Calculated properties

crystal  functional  theoretical energy gap [eV]  experiment
caesium silver bismuth bromide double perovskite  HSE06@PBE  2.05  band gap = 1.9 eV (double perovskite)